{"formula": "ordered W0.5Mo0.5Te2", "sg": "Pmma", "xc": "r2SCAN+rVV10", "formation energy from the elements [eV atom⁻¹]": -0.20}
{"formula": "elpasolite Cs2NaYF6", "sg": "Fm-3m", "xc": "PBE0", "formation energy from the elements [eV atom⁻¹]": -3.48}
{"formula": "Co2U5O12", "sg": "P-1", "xc": "r2SCAN+U", "formation energy from the elements [eV atom⁻¹]": -3.14}
{"formula": "Li3GaAs2", "sg": "Pn-3m", "xc": "r²SCAN", "formation energy from the elements [eV atom⁻¹]": -0.60}
{"formula": "Cs2NaAlAs2", "sg": "Ibam", "xc": "r2SCAN+rVV10", "formation energy from the elements [eV atom⁻¹]": -0.75}
{"formula": "ZnPdPt2O6", "sg": "Cmmm", "xc": "r²SCAN", "formation energy from the elements [eV atom⁻¹]": -0.86}
{"formula": "RbTaS3", "sg": "Cmc2_1", "xc": "r2SCAN+rVV10", "formation energy from the elements [eV atom⁻¹]": -1.33}
{"formula": "GeO2", "sg": "Imma", "xc": "HSE06", "formation energy from the elements [eV atom⁻¹]": -1.57, "measured": "GeO2 (amorphous): formation enthalpy = -128.4 kcal/mol, or -1.856 eV/atom (298 K)"}
{"formula": "IrSn2", "sg": "Fm-3m", "case": "no spin", "xc": "r²SCAN", "formation energy from the elements [eV atom⁻¹]": -0.30}
{"formula": "Fe5RhSi2", "sg": "P-4m2", "xc": "r²SCAN", "formation energy from the elements [eV atom⁻¹]": -0.32}
{"formula": "VCo2", "sg": "Pnma", "xc": "PBEsol", "formation energy from the elements [eV atom⁻¹]": -0.19}
{"formula": "LaPdSb", "sg": "P6_3/mmc", "xc": "r²SCAN", "formation energy from the elements [eV atom⁻¹]": -1.26}
{"formula": "elpasolite cesium sodium indium chloride", "xc": "HSEsol", "formation energy from the elements [eV atom⁻¹]": -1.83}
{"formula": "Sc2NiSi", "sg": "Amm2", "xc": "PBE", "formation energy from the elements [eV atom⁻¹]": -0.68}
{"formula": "NaAsS2", "sg": "P2_1/c", "xc": "r2SCAN+rVV10", "formation energy from the elements [eV atom⁻¹]": -0.72}
{"formula": "Sb2SeS2", "sg": "P2_1", "xc": "r²SCAN", "formation energy from the elements [eV atom⁻¹]": -0.27}